{"formula": "β-silicon nitride", "case": "As on the Si site (As_Si), charge -2, spin 1/2, about C1 symmetry, nucleus: N with 2 Si at 1.71 Å and 1 As at 1.91 Å, 1.91 Å from the atom with the most spin", "xc": "r²SCAN on HSE06 geometries", "remark": "this charge is never the stable one; in a test radical the isotropic part was over 25% off the all-electron value", "¹⁴N Fermi contact hyperfine constant [MHz]": 3.71, "axial part b of the ¹⁴N hyperfine interaction (A∥ = a_iso + 2b) [MHz]": 2.65}